compound & symmetry & method & result \\
\hline
HfMgSb & I4/mmm & DFT (r2SCAN) & net moment 0.00 μB/atom \\
Ga$_{2}$InAsP$_{2}$ & Imm2 & hybrid DFT (HSE06) & volume 22.8 Å³/atom \\